Ta((CH3)3CN)(HN(CH3)2)(NH2) adsorbed on N-terminated ε-TaN(10-11) by rev-vdW-DF2 -> d_min(Ta–N), adsorbate Ta to surface N 2.15 Å, minimum Ta-Ta bond length between adsorbate and surface 2.75 Å, d_min(N–Ta), adsorbate N to surface Ta 2.07 Å, d_max(C-C) within the adsorbate 1.54 Å, largest Ta-N bond length inside the adsorbate 2.23 Å, largest C-N bond length inside the adsorbate 1.49 Å